Computed values

Formula & Space group & System & Method & Remark & Surface energy [J/m^2] \\
\hline
Zr3SnN & Cmcm & (100) surface, 3.4 Å film & r2SCAN+rVV10 & - & 1.9 \\
(100)-oriented tetragonal MgLaZnIn₂ surface & I4̄m2 & 9.0 Å film & HSE06 & doubtful: it includes the strain energy of another functional's geometry & 1.0 \\
(001)-oriented orthorhombic Ta₃WMo₈ surface & Immm & 4.8 Å film & PBEsol & - & 3.9 \\
(110)-oriented tetragonal Fe₂PtPdNi₂ surface & P4/mmm & 5.6 Å film & r2SCAN & - & 2.1 \\
(101̄0)-oriented hexagonal HfPdSi surface & P6̄2m & 18.9 Å film & HISS & doubtful: it includes the strain energy of another functional's geometry & 2.1 \\
(110)-oriented tetragonal Mo₃Cr surface & P4/mmm & 4.3 Å film & HISS & doubtful: it includes the strain energy of another functional's geometry & 3.4 \\
(010)-oriented monoclinic In₃NAsSb surface & Cm & 4.1 Å film & PET-OMat-S (machine-learned potential) & - & 0.3 \\
(110)-oriented NaCl-type LiI surface & - & 10.5 Å film & HSE06 & - & 0.2 \\
(100)-oriented tetragonal K₃NiO₂ surface & P4₂/mnm & 9.0 Å film & r2SCAN & - & 0.6 \\
BiTeS2O & P4/nmm & (101) surface, 11.3 Å film & MACE-MPA-0 (machine-learned potential) & - & 0.3 \\
(001)-oriented cubic PdSnS surface & P2₁3 & 9.2 Å film & r2SCAN & - & 0.7 \\
(110)-oriented monoclinic SrAg₂Te₂ surface & C2/c & 9.7 Å film & PBEsol & - & 0.3 \\
Rb2AgAuH6 & I4/mmm & (100) surface, 11.7 Å film & WC & doubtful: it includes the strain energy of another functional's geometry & 0.2 \\
(110)-oriented tetragonal Hf₂FeIn surface & P4/mmm & 10.7 Å film & MACE-MPA-0 (machine-learned potential) & - & 1.4 \\
(100)-oriented tetragonal LaZnAs₂ surface & P4/nmm & 6.1 Å film & r2SCAN & - & 0.7 \\
MgHg2SSe2 & Cmc21 & (010) surface, 7.3 Å film & PET-OMat-S (machine-learned potential) & - & 0.2 \\
(101̄0)-oriented hexagonal LaRuIn surface & P6̄2m & 6.4 Å film & HISS & doubtful: it includes the strain energy of another functional's geometry & 0.9 \\
(100)-oriented tetragonal YNi₂B₂C surface & I4/mmm & 5.3 Å film & r2SCAN & - & 2.4 \\
(101̄0)-oriented rhombohedral Sc₄RuZnGa₂ surface & R3̄m & 4.0 Å film & PET-OMat-S (machine-learned potential) & - & 1.4 \\
(100)-oriented tetragonal La₂ScTe₂S₂ surface & I4/mmm & 4.8 Å film & HSE06 & doubtful: it includes the strain energy of another functional's geometry & 0.4 \\
(100)-oriented tetragonal HfTaAu surface & P4/nmm & 6.9 Å film & PET-OMAD-S (machine-learned potential) & - & 2.2 \\
(110)-oriented tetragonal Hf₂RuRh surface & P4/mmm & 9.1 Å film & LDA & doubtful: it includes the strain energy of another functional's geometry & 2.1 \\
(110)-oriented tetragonal In₂PAs surface & P4/mmm & 8.3 Å film & PET-OMAD-S (machine-learned potential) & - & 0.4 \\
(112̄0)-oriented rhombohedral In₃Ga₂P₂Sb₃ surface & R3m & 6.5 Å film & r2SCAN+D4 & - & 0.6 \\
(001)-oriented monoclinic VP₄ surface & C2/m & 19.5 Å film & PBEsol & - & 1.6 \\
CoPdNi2 & P3m1 & (11-20) surface, 7.7 Å film & EAM (force field) & - & 1.8 \\
(110)-oriented tetragonal V₃Mo₂Rh surface & P4/mmm & 8.6 Å film & r2SCAN & - & 2.7 \\
(010)-oriented monoclinic YAu₆Al surface & C2/m & 8.6 Å film & HSE06 & doubtful: it includes the strain energy of another functional's geometry & 1.0 \\
(010)-oriented monoclinic BaCaC₂O₆ surface & P2₁/m & 5.2 Å film & r2SCAN & - & 0.8 \\
(100)-oriented tetragonal FeCoPd₂ surface & I4/mmm & 3.7 Å film & LDA & doubtful: it includes the strain energy of another functional's geometry & 2.4 \\
(101̄1)-oriented rhombohedral Cu₆Zn surface & R3̄ & 12.7 Å film & r2SCAN & - & 1.9 \\
(110)-oriented monoclinic MoGaO₃ surface & C2/c & 13.4 Å film & HISS & not the ground state; doubtful: it includes the strain energy of another functional's geometry & 1.5 \\